crystal	space group	functional	a [Å]	b [Å]	c lattice constant [Å]	mass density [g/cm³]	mean nearest-neighbour (NN) spacing [Å]	shortest interatomic distance [Å]
intermetallic VW5Mo6	No. 71	r2SCAN meta-GGA	4.445	6.289	13.36	13.75	2.715	2.711